Simulation summary

Li7TaO6 (R3), (11-20) in-plane biaxial strain of -2.25% by r²SCAN (remark: without LO-TO splitting) → highest phonon wavenumber at q = 0 (without LO–TO splitting) 777 cm-1
Ta3Sn (Cmcm) by r²SCAN (remark: without LO-TO splitting) → highest phonon wavenumber at q = 0 (without LO–TO splitting) 210 cm-1
NiGe2 (Fm-3m) by SevenNet-0 (machine-learned potential) (remark: without LO-TO splitting) → highest phonon wavenumber at q = 0 (without LO–TO splitting) 189 cm-1
TiV2Si2C5 (P3m1) by PET-MAD-S 1.6 (machine-learned potential) (remark: without LO-TO splitting) → highest phonon wavenumber at q = 0 (without LO–TO splitting) 820 cm-1
TiCrC2 (R3m) by HSE (remark: without LO-TO splitting) → highest phonon wavenumber at q = 0 (without LO–TO splitting) 748 cm-1
Sr2CuO3 (Immm), +2% uniaxial strain along [001] by r²SCAN (remark: without LO-TO splitting) → highest phonon wavenumber at q = 0 (without LO–TO splitting) 542 cm-1
Hf3Sn (Pm-3m) by GGA-PBEsol (remark: without LO-TO splitting) → highest phonon wavenumber at q = 0 (without LO–TO splitting) 159 cm-1
Lu3Zr2N4 (P-3m1) by PET-OMAD-S (machine-learned potential) (remark: without LO-TO splitting) → highest phonon wavenumber at q = 0 (without LO–TO splitting) 563 cm-1